First-principles data

Task: estimate the r²SCAN+rVV10 result for a tetragonal LaOBr (001)/cubic BaSnO₃ (100) stack, lattice match 2.
Answer: work per unit area to separate the interface into two free surfaces 0.305 J/m2, minimum atom–atom distance between film and substrate 3.01 angstrom and interfacial dipole -0.261 eV

Task: estimate the r²SCAN+rVV10 result for R-3m LiPb(10-11) on I-42m Cu2CdSiTe4(103), fit 3 (remark: this method failed a lab check: work of separation).
Answer: work per unit area to separate the interface into two free surfaces 0.924 J/m2

Task: estimate the r²SCAN+rVV10 result for Pnma CoB(210) on Fm-3m Ac(100).
Answer: work per unit area to separate the interface into two free surfaces 3.16 J/m2, minimum atom–atom distance between film and substrate 2.87 angstrom and contact potential difference Φ(CoB) − Φ(Ac) 2.72 eV

Q: What does r²SCAN+rVV10 give for an orthorhombic Ca₂Sn (100)/pyroxene-type BiGaO₃ (100) stack?
A: The work per unit area to separate the interface into two free surfaces is 1.63 J/m2, the minimum atom–atom distance between film and substrate is 2.17 angstrom and the interfacial dipole is -0.485 eV.

Q: What does r²SCAN+rVV10 give for a tetragonal Sn (110)/FeSi-type PdGa (110) stack, lattice match 3?
A: The work per unit area to separate the interface into two free surfaces is 2.06 J/m2, the minimum atom–atom distance between film and substrate is 2.64 angstrom and the contact potential difference Φ(Sn) − Φ(PdGa) is -0.0488 eV.

Task: estimate the r²SCAN+rVV10 result for a hexagonal Re (10-10)/rhombohedral LaSb₅O₁₂ (10-11) stack (remark: this method failed a lab check: work of separation).
Answer: work per unit area to separate the interface into two free surfaces 2.26 J/m2

Task: estimate the r²SCAN+rVV10 result for a cubic Laves phase YRh₂ (111)/hexagonal Mg (0001) stack.
Answer: work per unit area to separate the interface into two free surfaces 2.23 J/m2, minimum atom–atom distance between film and substrate 2.81 angstrom and contact potential difference Φ(YRh₂) − Φ(Mg) -0.191 eV

Task: estimate the r²SCAN+rVV10 result for P-31m CaSb2O6(10-12) on Pnna GeAsSe(001).
Answer: work per unit area to separate the interface into two free surfaces 0.358 J/m2, minimum atom–atom distance between film and substrate 2.84 angstrom and interfacial dipole 1.06 eV

Task: estimate the r²SCAN+rVV10 result for a cubic PbSe (110)/cubic pyrochlore Ca₂Ta₂O₇ (110) stack.
Answer: work per unit area to separate the interface into two free surfaces 0.512 J/m2, minimum atom–atom distance between film and substrate 2.26 angstrom and interfacial dipole 1.32 eV

Task: estimate the r²SCAN+rVV10 result for a hexagonal Nb₂AlC (10-10)/CrB-type NiB (010) stack, lattice match 2.
Answer: work per unit area to separate the interface into two free surfaces 2.75 J/m2, minimum atom–atom distance between film and substrate 2.23 angstrom and contact potential difference Φ(Nb₂AlC) − Φ(NiB) -1.01 eV

Q: What does r²SCAN+rVV10 give for a K2NiF4-type Ba₂ZrS₄ (110)/hexagonal MoSe₂ (0001) stack?
A: The work per unit area to separate the interface into two free surfaces is 0.225 J/m2, the minimum atom–atom distance between film and substrate is 3.13 angstrom and the interfacial dipole is -0.0284 eV.

Q: What does r²SCAN+rVV10 give for I-42d MgGeP2(110) on P42/mnm SnO2(110)?
A: The work per unit area to separate the interface into two free surfaces is 1.58 J/m2, the minimum atom–atom distance between film and substrate is 1.67 angstrom and the interfacial dipole is -1.07 eV.

Task: estimate the r²SCAN+rVV10 result for a hexagonal Si₃N₄ (10-10)/monoclinic LaTaO₄ (100) stack.
Answer: work per unit area to separate the interface into two free surfaces 2.44 J/m2, minimum atom–atom distance between film and substrate 1.69 angstrom and interfacial dipole 2.72 eV

Q: What does r²SCAN+rVV10 give for P42/mnm TaO2(101) on P-62m CaP(10-10), fit 2 (remark: this method failed a lab check: work of separation)?
A: The work per unit area to separate the interface into two free surfaces is 1.78 J/m2.

Q: What does r²SCAN+rVV10 give for a β-Mg₂Si (110)/orthorhombic CaCl₂ (110) stack?
A: The work per unit area to separate the interface into two free surfaces is 0.523 J/m2, the minimum atom–atom distance between film and substrate is 2.46 angstrom and the interfacial dipole is -0.291 eV.

Task: estimate the r²SCAN+rVV10 result for a trigonal Nd₂O₂Se (0001)/monoclinic ZnSiO₃ (110) stack.
Answer: work per unit area to separate the interface into two free surfaces 1.31 J/m2, minimum atom–atom distance between film and substrate 1.91 angstrom and interfacial dipole -1.92 eV

Task: estimate the r²SCAN+rVV10 result for Pnma Ca2SiO4(010) on R-3m RbYS2(10-14).
Answer: work per unit area to separate the interface into two free surfaces 0.891 J/m2, minimum atom–atom distance between film and substrate 2.18 angstrom and interfacial dipole -0.637 eV

Task: estimate the r²SCAN+rVV10 result for a tetragonal NbRu (110)/tetragonal YSi₂ (103) stack.
Answer: work per unit area to separate the interface into two free surfaces 3.43 J/m2, minimum atom–atom distance between film and substrate 2.30 angstrom and contact potential difference Φ(NbRu) − Φ(YSi₂) 0.220 eV

Task: estimate the r²SCAN+rVV10 result for a cubic BaNbO₃ (100)/α-W (100) stack.
Answer: work per unit area to separate the interface into two free surfaces 3.18 J/m2, minimum atom–atom distance between film and substrate 2.12 angstrom and contact potential difference Φ(BaNbO₃) − Φ(W) -2.21 eV

Task: estimate the r²SCAN+rVV10 result for a tetragonal La₂O₂Te (101)/monoclinic CuNbO₃ (110) stack.
Answer: work per unit area to separate the interface into two free surfaces 0.956 J/m2, minimum atom–atom distance between film and substrate 1.83 angstrom and interfacial dipole -2.21 eV

Q: What does r²SCAN+rVV10 give for a face-centered cubic Ag (110)/orthorhombic HfGeTe₄ (010) stack (remark: this method failed a lab check: work of separation)?
A: The work per unit area to separate the interface into two free surfaces is 0.697 J/m2.

Task: estimate the r²SCAN+rVV10 result for P6/mmm TiB2(0001) on Pnma ZrGe(001).
Answer: work per unit area to separate the interface into two free surfaces 3.76 J/m2, minimum atom–atom distance between film and substrate 2.52 angstrom and contact potential difference Φ(TiB₂) − Φ(ZrGe) 1.01 eV

Q: What does r²SCAN+rVV10 give for a body-centered cubic Li (100)/orthorhombic Ti₃B₄ (001) stack?
A: The work per unit area to separate the interface into two free surfaces is 1.53 J/m2, the minimum atom–atom distance between film and substrate is 2.54 angstrom and the contact potential difference Φ(Li) − Φ(Ti₃B₄) is -0.774 eV.

Task: estimate the r²SCAN+rVV10 result for Rh (111) on a ZrO₂ (001) (baddeleyite type) substrate (remark: this method failed a lab check: a work of adhesion's change between two substrates).
Answer: reversible work per unit area to separate the interface into two free surfaces 1.58 J/m2, work of adhesion (capped at twice the metal surface energy) 1.58 J/m2 and angle of contact 114 °

Task: estimate the r²SCAN+rVV10 result for P63/mcm Y5Ge3(0001) on F-43m InAs(111)A (remark: this method failed a lab check: work of separation).
Answer: work per unit area to separate the interface into two free surfaces 2.25 J/m2

Task: estimate the r²SCAN+rVV10 result for a fcc Cu (111)/trigonal CaMg₂As₂ (0001) stack (remark: this method failed a lab check: work of separation).
Answer: work per unit area to separate the interface into two free surfaces 1.40 J/m2

Task: estimate the r²SCAN+rVV10 result for I4/mmm In(101) on P4/nmm LaSF(001) (remark: this method failed a lab check: work of separation).
Answer: work per unit area to separate the interface into two free surfaces 0.554 J/m2

Task: estimate the r²SCAN+rVV10 result for a L12 ThRh₃ (100)/hexagonal Ru (10-10) stack.
Answer: work per unit area to separate the interface into two free surfaces 5.32 J/m2, minimum atom–atom distance between film and substrate 2.59 angstrom and contact potential difference Φ(ThRh₃) − Φ(Ru) -0.0616 eV

Task: estimate the r²SCAN+rVV10 result for CuAu (101) on a HfO₂ (101) (tetragonal zirconia type) substrate (remark: this method failed a lab check: a work of adhesion's change between two substrates).
Answer: reversible work per unit area to separate the interface into two free surfaces 0.830 J/m2, work of adhesion (capped at twice the metal surface energy) 0.835 J/m2 and angle of contact 114 °

Task: estimate the r²SCAN+rVV10 result for P6/mmm NbAu2(11-20) on Pnma CoB(210).
Answer: work per unit area to separate the interface into two free surfaces 3.81 J/m2, minimum atom–atom distance between film and substrate 2.18 angstrom and contact potential difference Φ(NbAu₂) − Φ(CoB) 0.00574 eV

Task: estimate the r²SCAN+rVV10 result for R-3m LiPb(11-20) on P6/mmm BaAg5(11-21).
Answer: work per unit area to separate the interface into two free surfaces 1.20 J/m2, minimum atom–atom distance between film and substrate 2.68 angstrom and contact potential difference Φ(LiPb) − Φ(BaAg₅) 0.544 eV

Q: What does r²SCAN+rVV10 give for a hexagonal ZnO (11-20)/pyroxene-type BiGaO₃ (001) stack?
A: The work per unit area to separate the interface into two free surfaces is 1.52 J/m2, the minimum atom–atom distance between film and substrate is 1.92 angstrom and the interfacial dipole is -0.391 eV.